First-principles data

At the optB86b-vdW level, a bilayer of PtSSe (Se-Pt-S from the bottom) on PtSSe (S-Pt-Se from the bottom) midway between AbC AcB and AbC BaC stacking (anion positions in capital letters, lowest atomic plane first) (remark: not checked against measurements; sensitive to the choice of valence shells) shows a relative stacking energy (AbC AcB set to zero) of 24.51 meV per unit cell and a vertical distance between the nearest atomic planes of adjacent layers of 3.097 Å.
At the r2SCAN+rVV10 level, a bilayer of SnSSe (S-Sn-Se from the bottom) on SnS2 with its upper layer shifted 7/12 of the cell's long diagonal from AbC CbA stacking (sites lettered from the bottom, anions in capitals, strained to a common lattice, AbC AcB is at 1/3) (remark: not checked against measurements) shows a relative stacking energy (AbC AcB set to zero) of 7.51 meV per unit cell, a vertical distance between the nearest atomic planes of adjacent layers of 3.108 Å and a potential step (top vacuum minus bottom vacuum) of 293.9 mV.
At the optB86b-vdW level, PtSSe stacked AbC BaC on a PtS₂ layer, its S side down and Se side up (S-Pt-Se) (atomic planes listed from the bottom, A/B/C for anions, layers strained to share one in-plane unit cell) (remark: not checked against measurements; sensitive to the choice of valence shells) shows a relative stacking energy (AbC AcB set to zero) of 2.28 meV per unit cell and a vertical distance between the nearest atomic planes of adjacent layers of 2.761 Å.
According to optB86b-vdW, HfSSe (S-Hf-Se from the top) on HfS₂ in the AbC CbA stacking (atomic planes listed from the bottom, A/B/C for anions, layers strained to share one in-plane unit cell) (remark: not checked against measurements; sensitive to the choice of valence shells) has a relative stacking energy (AbC AcB set to zero) of 64.46 meV per unit cell and a vertical distance between the nearest atomic planes of adjacent layers of 3.566 Å.
According to rev-vdW-DF2, a bilayer of SnSSe (Se-Sn-S from the bottom) on SnSSe (S-Sn-Se from the bottom) in AbC CbA stacking (anion positions in capital letters, lowest atomic plane first) (remark: not checked against measurements; sensitive to the choice of valence shells) has a relative stacking energy (AbC AcB set to zero) of 92.24 meV per unit cell and a vertical distance between the nearest atomic planes of adjacent layers of 3.811 Å.
At the HSE06-D3(BJ) on r2SCAN+rVV10 geometries level, SnSSe (Se-Sn-S from the top) on ZrSe₂ in the AbC CbA stacking (atomic planes listed from the bottom, A/B/C for anions, layers strained to share one in-plane unit cell) (remark: not checked against measurements; sensitive to the layer spacing, which this method didn't relax) shows a relative stacking energy (AbC AcB set to zero) of 128.25 meV per unit cell.